Within PBE0-D3(BJ)/SMD//B3LYP-D4, aqueous-phase Mo–O bond scission in the MoO₃ cluster model MoO₂(OH)-OMoO₂OH by HO₂⁻ without O–O cleavage in the anion (explicit solvation by 3 further H2O, 1 mol dm⁻³ etchant, mechanism in which the metal first coordinates the new ligand) (remark: this method missed its lab check; includes the metal's uptake of water; the metal may hold too few waters; forms with a further bridge, which can be much lower, were left out) is found to have a Gibbs energy of the reactant complex relative to the separated reactants (25 °C) of -101.4 kJ/mol, a Gibbs energy of the first intermediate relative to the separated reactants (with the bond whole and a new group other than water on the metal, 25 °C) of -76.0 kJ/mol, a Gibbs energy of the second transition state relative to the separated reactants (H transfer, 25 °C) of -73.5 kJ/mol, a Gibbs energy of the second intermediate relative to the separated reactants (with the bond whole and a new group other than water on the metal, 25 °C) of -117.6 kJ/mol and a Gibbs energy of the third transition state relative to the separated reactants (Mo-O breaks, 25 °C) of -46.9 kJ/mol.
A surface Ti atom (bonded to 5 N, and to Si of the adsorbate; 0.1 Å below the adsorbate-free surface's top heavy atom; one of 2 alike) beside the adsorbed product of the step Si2Cl6 → SiCl3* + SiCl3* (SiCl3 = trichlorosilyl) on clean (100)-oriented TiN surface (areal coverage of 0.86 per square nanometer) was studied in PBEsol ΔSCF on r2SCAN+rVV10 geometries (remark: its lab check passed, but had no case like this; its calibration, in a metal, may not carry over; the product may have lower forms), where its core-level Ti 2p3/2 binding energy (from the Fermi level, calibrated to one measured line) equals 454.73 eV.
Within PBEsol on rescaled r2SCAN geometries, an unsupported Ø 1.34 nm nanowire with [100] axial orientation, made of Os₂Al₃ in I4/mmm, tetragonal (32 atoms per unit cell, composition Al₁₉Os₁₃) (remark: not checked against measurements) is found to have an excess energy over the bulk crystal (0 K, surplus atoms referred to Os metal) of 0.674 eV/atom and an excess energy per nominal surface area (0 K, surplus atoms referred to Os metal) of 2.65 J/m².
Within r2SCAN+rVV10, Er on the Mo site in 2H-molybdenum(IV) telluride in P6₃/mmc, hexagonal is found to have a Bader charge of the Er atom (defect charge 0) of 1.53 e, a Bader charge of the Er atom (defect charge -1) of 1.52 e, a Bader charge of the Er atom (defect charge -2) of 1.49 e and a Bader charge of the Er atom (defect charge -3) of 1.47 e.
Within r2SCAN on HSE06 geometries, Ge on Al's site next to Zr on Al's site in wurtzite AlN in P63mc (charge -1, spin 1/2, about Cs symmetry, nucleus: Al with 4 N at 1.85 to 1.90 Å, 3.34 Å from the atom with the most spin, mean of 2 alike) (remark: the isotropic part lacks core polarization) is found to have an isotropic ²⁷Al hyperfine coupling a of 23.1 MHz and an axial ²⁷Al hyperfine coupling b (A∥ = a + 2b) of 1.40 MHz.
the gas-phase ion-pair formation e⁻ + HfF2(NMe2) → HfF2⁻ + NMe2⁺ (rearranged) + e⁻ was studied in PBE0-D3(BJ)//ωB97X-D3(BJ) (remark: not checked against measurements), where its thermochemical threshold energy at 0 K equals 9.00 eV.
near-interfacial V_O in an amorphous La₂O₃/SiO₂ bilayer, both layers amorphous (4-coordinated site (all La) in amorphous La₂O₃, 4.0 Å away from interface 2) was studied in HSE06 hybrid DFT (remark: one site in one model; not converged with the cell's size; this method missed its lab check), where its effective correlation energy U (charge 0) equals 0.47 eV and its effective correlation energy U (charge -1) equals 0.15 eV.
Within RPBE, ruthenium metal in Fm3̄m, cubic (triaxial tension, σ_1 = σ_2 = σ_3) is found to have a hydrostatic tensile stress (at 0.8% mean linear strain) of 6.53 GPa and a hydrostatic tensile stress (at 2% mean linear strain) of 14.9 GPa.
Within rev-vdW-DF2, the reaction AlH2Cl* → AlH2* + Cl* on Al/Ru-terminated RuAl(110) is found to have a Al-Cl distance in the transition state (breaking bond) of 2.63 Å, a magnitude of the transition state's imaginary frequency (rigid slab) of 53 cm-1, a net Bader charge on the adsorbate in the transition state of 0.17 e and a zero-point correction to the forward barrier of 0.00 eV.
Within RPBE on rescaled r2SCAN geometries, tantalum disilicide in P6₂22, hexagonal (remark: not checked against measurements) is found to have a bulk ballistic conductance per area at 300 K (along [0001]) of 0.333 ×10¹⁵ S/m².
Within HSE06 ΔSCF on r2SCAN+rVV10 geometries, a C atom (in a molecule with no bond to the surface; bonded to 3 H and C; one of 2 alike) of intact adsorbed SiMe3(NEt2) on hydroxylated α-Al₂O₃(0001) surface with 15.3 bridging OH groups per nm² (areal coverage of 0.73 per square nanometer) (remark: not checked against measurements) is found to have a core-level C 1s binding-energy shift (relative to C bonded to 3 H and C in gaseous SiMe3(NEt2)) of -0.61 eV.
The recoil ejection of HfF3 from the surface of rearranged form of fluorinated monoclinic HfO2(-111), with F, then modified (O replaced by 2 F: 0.8 per nm²) (HfF₃ recoiling as a unit along the outward normal, bound to the surface by 3 Hf–F bonds, its Hf initially 1.07 Å below the uppermost atom, 1.31 nm² supercell at 0 K) was studied in r2SCAN molecular dynamics (remark: not checked against measurements), where its outward kinetic energy left to the HfF3 once it has escaped (estimated after a recoil of 13.1 eV) equals 3.75 eV.
Within r2SCAN meta-GGA, As-site Sb at the 90° Ga-core Shockley partial in gallium(III) arsenide in F4̄3m, cubic (Burgers vector 1/6⟨112⟩, line along ⟨110⟩, glide plane (111), core structure: glide set, with the double-period reconstruction, one defect per 16.0 Å of line) (remark: this method missed its lab check in Si) is found to have a binding energy to the dislocation (positive if they attract, charge 0) of 0.42 eV.
HCl(ad) → Cl(ad) + H(ad) on the Si-terminated Mo₃Si(110) slab pre-dosed with 11.8 O per nm² (supercell area of 1.35 nm²) was studied in harmonic transition-state theory on rev-vdW-DF2 (remark: this method missed its lab check on clean surfaces' barriers; the layer has a lower arrangement that the search missed; the surface itself rearranges), where its log10 of the reaction probability per collision from the gas (300 °C, if the layer doesn't block it) equals -5.0.
Brittle cleavage parallel to the (110) crystallographic plane of rhodium monosilicide in P2₁3, cubic (B20 prototype, cleavage between layers separated by 0.44 Å, symmetric Si termination) was studied in r2SCAN+rVV10 on r2SCAN geometries (remark: not checked against measurements), where its relaxed work of separation (both faces together, in the 1×1 cell) equals 3.92 J/m², its rigid work of separation (both faces together, unrelaxed) equals 4.30 J/m² and its peak traction (in rigid separation, estimated at r2SCAN's peak opening) equals 31.5 GPa.
Ni on the Zr site in monoclinic zirconium oxide in P2₁/c, monoclinic (overall spin moment 1 μB when the defect charge is +1, 2 μB when it is 0) was studied in HSE06 hybrid DFT (remark: the same atoms are lower as another defect; such values missed their lab check), where its relaxation energy (charge +1, from the geometry of charge 0) equals 1.04 eV, its Huang Rhys factor (charge +1, from the geometry of charge 0) equals 19, its effective phonon energy (charge +1, along the +1/0 configuration coordinate) equals 47 meV, its relaxation energy (charge 0, from the geometry of charge +1) equals 1.23 eV, its Huang Rhys factor (charge 0, from the geometry of charge +1) equals 26 and its effective phonon energy (charge 0, along the +1/0 configuration coordinate) equals 42 meV.